First-principles data

aluminium nitride, Si_Al–Ga_Al center, lowest formation energy configuration for each q | HSE06 (remark: not checked against measurements) | V_rel (q = -1, EF = VBM) 6.2 Å3 | relaxation volume in charge state -1 with the Fermi level at the conduction band minimum -0.8 Å3 | change in formation energy per unit tensile biaxial strain in the (001) plane for charge state -1 with the Fermi level at the valence band maximum -129 meV/% | lowest slope of formation energy vs. tensile strain among defect orientations, uniaxial stress along [100], charge -1, Fermi level at the valence band maximum -50 meV/% | strain coefficient of the formation energy (tension positive) for uniaxial loading along [100] with free lateral relaxation, most positive over orientations, charge -1, Fermi level at EV -39 meV/%
ruthenium–ligand bond scission Ru(CH3C(CH)C(CH2)CH3)* → Ru* + CH3C(CH)C(CH2)CH3* on Al/Ru-terminated RuAl(110) | harmonic transition-state theory on optB88-vdW//rev-vdW-DF2 (remark: the same calculation in rev-vdW-DF2 missed its lab check on barriers) | lg(k_fwd/s⁻¹) at 200 °C 4.3 | lg(k_fwd/s⁻¹) at 300 °C 5.8 | lg(k_fwd/s⁻¹) at 400 °C 6.8 | log10 kb (s⁻¹ per site, unit coverages) at 300 °C 8.1
pristine Mo(110), band of the torsion of CH3 bonded to three Mo (one mode per cell) at the reacting site before the step Me* → CH2* + H* (earlier: Me is adsorbed alone), 1.1 nm² surface cell | rev-vdW-DF2 (remark: such values missed their lab check in r2SCAN+rVV10) | harm. freq. 450 cm⁻¹
the reaction SiI3N(CH3)2* → SiI2N(CH3)2* + I* on Si-terminated ZrSi2(021) (axes c < a < b) | r²SCAN+rVV10//rev-vdW-DF2 (remark: the same calculation in rev-vdW-DF2 missed its lab check) | activation energy (Ea) relative to the adsorbed reactant state 0.11 eV | ETS relative to the gas-phase reactant -0.88 eV
hexagonal boron nitride, C_B–Be_B center, at the measured lattice, charge -1, spin 1/2, about Cs symmetry, nucleus: B with 3 N at 1.40 to 1.48 Å, 2.54 Å from the atom with the most spin | HSE06 (remark: in a test radical the isotropic part was over 25% off the all-electron value) | ¹¹B Fermi contact term A_iso 3.09 MHz | b(¹¹B) (A∥ = a + 2b) 2.25 MHz
gaseous S2F2, name: disulfur difluoride | binary-encounter-Bethe (BEB) theory on G0W0 levels//ωB97X-D3(BJ) (remark: not checked against measurements) | electron energy at the ionization cross section maximum 88 eV
hexagonal lanthanum(III) oxide (space group P-3m1, trigonal), Zr_La–N_O center, charge +1, spin 1/2, on the O site with 6 La at a mean 2.73 Å, about C1 symmetry, nucleus: La with 6 O at 2.35 to 2.72 Å and 1 N at 2.76 Å, 2.76 Å from the atom with the most spin | DD-PBE0 on HSE06 geometries (remark: this charge is never the stable one; the isotropic part lacks core polarization) | ¹³⁹La isotropic hyperfine coupling constant -11.5 MHz | b(¹³⁹La) (A∥ = a_iso + 2b) 1.75 MHz
Ir(acac)3* → Ir(CH3C(O)CC(CH3)O)(acac)2* + H* on C2H5-modified Ir(111) (C2H5 coverage 3.1 nm⁻²), 1.61 nm² cell, acac: acetylacetonate | r²SCAN+rVV10//rev-vdW-DF2 (remark: the same calculation in rev-vdW-DF2 missed its lab check on clean surfaces' barriers; the barrier may be too high, as the path starts above the reactants' lowest state) | activation energy (Ea) relative to the adsorbed reactant state 0.61 eV | ETS(covered) − ETS(clean), both relative to the gas phase 1.11 eV
amorphous In-Ga-Zn oxide (In:Ga:Zn = 5:1:3), O atom (bonded to 4 In and 1 Zn at 2.17 to 2.51 Å), defect-free, quenched sample 5 | r²SCAN with semicore states (remark: such values missed their lab check; a learned potential made the glass; the sign means little, as η is near 1) | ¹⁷O quadrupole coupling constant (C_Q) -1.57 MHz
CH3CHCH2 adsorbed on Al/Rh-terminated RhAl(110) precovered with 5.9 Al(CH3) per nm², 1.01 nm² cell | rev-vdW-DF2 (remark: this method missed its lab check on clean surfaces; it binds differently on the clean surface) | shift in adsorption energy vs. the clean surface (positive if weaker) 0.83 eV
LaCl3(s) (space group P63/m), etch reaction LaCl3(s) + NH3(g) → LaCl2(NH2)(g) + HCl(g) | rev-vdW-DF2//r²SCAN+rVV10 (remark: only r2SCAN+rVV10 has a lab check's verdict) | overall reaction energy, normalized per atom removed 4.48 eV
wurtzite GaN (space group P63mc), Fe on Ga's site next to interstitial N, charge +2, spin 2, about C1 symmetry, nucleus: Ga with 4 N at 1.93 to 1.96 Å, 3.18 Å from the atom with the most spin | PBEsol on HSE06 geometries (remark: may be spin-contaminated) | CQ(⁶⁹Ga) -7.97 MHz | ∫(ρ↑ − ρ↓) dV over the atom's Voronoi cell 0.010 electrons
BaF2 (111) surface, reaction Ba(C2H5)* + F* + C2H6(g) → Ba(C2H5)2* + HF(g) at a top Ba atom (originally bonded to 7 F), 1.48 nm² supercell | HSE06-D3(BJ)//r²SCAN+rVV10 (remark: not checked against measurements) | reaction energy of the ligand's uptake 3.09 eV
amorphous-phase Ru48Ta12N40, rapidly cooled from the liquid state | PBEsol (remark: some light atoms bonded to each other; a learned potential made the glass) | representative Ta-to-nearest-Ta distance 3.37 Å | typical nearest-neighbour distance from Ta to N 2.00 Å | typical nearest-neighbour distance from Ta to Ru 2.73 Å | representative N-to-nearest-N distance 2.68 Å | typical nearest-neighbour distance from N to Ru 1.97 Å | representative Ru-to-nearest-Ru distance 2.57 Å
θ-aluminium oxide (space group C2/m, monoclinic), H_i, charge -1, Cs symmetry, local vibrational mode: the 2nd highest of 3 | HSE06 at r²SCAN's lattice | harm. freq. 1788 cm⁻¹
clean gold (111) surface, ordered monolayer of the phosphonic acid C4H11O3P (R-PO(OH)2 → RPO3* + H2, R = butyl), surface density 3.43 molecules per nm², 1 in each cell | BEEF-vdW on rev-vdW-DF2 geometries (remark: this kind of calculation missed its lab check; such changes were mostly too negative; without the herringbone reconstruction) | change in work function after coating (Δφ) 0.52 eV
non-crystalline In-Zn oxide of metal composition In:Zn = 1:1, Zn atom (bonded to 4 O; 3.39 Å from the defect) at an O vacancy holding one H (charge +1; as H on metal; the missing O was bonded to 1 In and 2 Zn; nearest metals Zn at 1.8 Å, In at 2.1 Å, Zn at 2.4 Å, Zn at 3.4 Å and Zn at 3.5 Å) | r2SCAN (remark: such values missed their lab check; a learned potential made the glass; the structure isn't a minimum in HSE06) | nuclear quadrupole coupling constant C_Q of ⁶⁷Zn -28.6 MHz | asymmetry parameter of the nuclear quadrupole interaction 0.33
hafnium orthosilicate (space group I41/amd, tetragonal), P_Si–F_O center, charge -1, spin 1/2, about C1 symmetry, nucleus: O with 1 P at 1.78 Å and 2 Hf at 2.04 to 2.08 Å, 1.78 Å from the atom with the most spin | HSE06 (remark: this charge is never the stable one) | ¹⁷O A_iso -123 MHz | A_dip(¹⁷O) (A∥ = A_iso + 2A_dip) -19.8 MHz | ∫(ρ↑ − ρ↓) dV over the atom's Voronoi cell 0.131 electrons | l = 0 projected spin population in the atom's PAW sphere 0.014 electrons | PAW-sphere p spin population of the atom 0.091 electrons
GaAlAs2 (P-4m2) with Be on 6.25% of the Al sites (6.8×10²⁰ cm⁻³), ordered alloy, periodic array of neutral dopants, at the undoped r2SCAN lattice, no spin-orbit coupling | TASK on r²SCAN geometries (remark: not checked against measurements) | number of free holes contributed by each dopant atom 1
hafnium dioxide (space group Pca21, orthorhombic), Sc_Hf–C_O center, lowest formation energy configuration for each q | r2SCAN (remark: not checked against measurements) | V_rel (q = +2, EF = VBM) 4.7 Å3 | relaxation volume in charge state +2 with the Fermi level at the conduction band minimum 8.3 Å3
α-quartz SiO2(0001) after exchange of 1.4 O/nm² for Cl at a Cl:O ratio of 2:1, starting from the bare siloxane termination, reaction O(surface) + 2 HCl(g) → 2 Cl(surface) + H2O(g), 1.44 nm² supercell | RPBE//r²SCAN+rVV10 (remark: not checked against measurements; a rebuilt layer, which a real surface needn't reach) | integral reaction energy at this coverage, averaged from zero coverage -0.18 eV | ΔEr averaged over the coverage interval starting at 0.7 nm⁻² and ending at this coverage 0.28 eV
InGaZnO4 in the amorphous state, reaction In-O + H2 → In-H + H-O of one molecule with one In-O bond, at a representative 2.26 Å In–O bond, with the attacked In coordinated by 6 O, and the leaving O by 2 Zn and 2 In at 90°, 99° and 132° to that bond | r²SCAN+rVV10 (remark: not checked against measurements; a learned potential made the glass; the search is unsure in glasses with a metal) | reactant complex energy with respect to the isolated molecule and the empty glass 0.86 eV
the aqueous cleavage of the In-N bond of InCl2(H2O)-NHIn(OH)2(H2O) (a cluster model of InN) by HF2⁻, 3 further explicit waters, etchant at 1 mol/L, a path on which the metal first binds the new group | r²SCAN-D4/SMD//B3LYP-D4 (remark: this method missed its lab check; the change with temperature is unreliable; the metal has fewer neighbors than in many solids, so may react far more easily than its film; the metal may hold too few waters; ωB97M-V's barriers on metals are below measured ones; forms with a further bridge, which can be much lower, were left out) | log10 of the Eyring rate constant per bond (s⁻¹) at 80 °C and 1 M etchant 3.4
bare Cu(111) surface, surface Cu atom (bonded to 9 Cu, and to O of the adsorbate; 0.1 Å above the adsorbate-free surface's top heavy atom) beside intact adsorbed SiPh(OMe)3, surface concentration Γ = 0.67 nm⁻² | r²SCAN+rVV10 | Cu-Cu bond length (min) 2.52 Å | upper end of the Cu–Cu bond-length range 2.57 Å | distance from surface Cu to the bonded O atom of the adsorbate 2.33 Å
Ca/Hf co-substituted AlN in the layered hexagonal phase, kept flat, with cation-site fractions of 16.7% and 16.7%, respectively, in-plane lattice fixed to that of wurtzite (0001) at +1% biaxial strain, one Al32Ca8Hf8N48 special quasirandom structure | r²SCAN+rVV10 (remark: not checked against measurements) | total energy difference with respect to the wurtzite-phase film 252.7 meV per formula unit
diffusion of the pair of substitutional C and a vacancy on Si sites along the (011) twin boundary in C54 TiSi2, taking a as the shortest and c as the longest cell axis | r2SCAN (remark: not checked against measurements) | segregation energy referenced to the identical defect in bulk TiSi2 (negative values favor segregation) 0.04 eV
Si(100)-(2×1), with one F on each dimer atom, etch step (*Si)2(*SiF)SiF + Cl2(g) → (*Si)2SiClF + *SiClF (Cl2 breaking the Si-Si dimer bond), 1.18 nm² cell | r²SCAN+rVV10 | Δμ⊥ per cell (initial surface → TS, outward positive) -0.04 e Å
gallium(III) arsenide, Cr_Ga, charge -1, spin 2, about Cs symmetry, nucleus: Ga with 4 As at 2.43 to 2.47 Å, 3.99 Å from the atom with the most spin, mean of 2 alike | HSE06 | ∫(ρ↑ − ρ↓) dV over the atom's Voronoi cell 0.013 electrons | l = 0 projected spin population in the atom's PAW sphere 0.007 electrons | PAW-sphere p spin population of the atom 0.006 electrons
V_O centre in the near-interface region of the SiO2/4H-SiC(1-100) system, 2-coordinated site (all Si) in amorphous SiO2, 1.3 Å away from interface 1 | TASK (remark: one site in one model; shallow levels aren't counted) | thermodynamically stable charge state over the entire 4H-SiC band gap 0.00 e
an N vacancy with added H near the interface of Al2O3 on GaN(0001), 6.2 Å into the GaN from interface 2, the N face, (000-1), of GaN against Al2O3 | HISS (remark: one site in one model; the passivant doesn't stay bonded at the defect; the same calculation in HSE06 missed its lab check) | (+2/0) charge transition level above the VBM of GaN 2.65 eV
amorphous 3:1:1 indium-gallium-zinc oxide, O atom (bonded to 1 In and 2 Ga; 3.69 Å from the defect) at interstitial H (charge +1; as a hydroxyl; nearest metals Zn at 2.4 Å, Zn at 2.4 Å, In at 2.7 Å, In at 2.9 Å and Ga at 3.0 Å) | LAK on r²SCAN geometries (remark: such values missed their lab check; a learned potential made the glass) | ¹⁷O quadrupole coupling constant (C_Q) 5.13 MHz
wurtzite Zn0.67Mg0.33O with Li on 8.33% of the cation sites and compensating vacancies on 4.17% of the O sites, stress-free, one quasi-random Zn28Mg16Li4O46 cell, lowest unconstrained path found for polarization reversal in 48 formula units | HSE06 on r²SCAN+rVV10 geometries (remark: not checked against measurements) | switching barrier Eb 51.7 meV per formula unit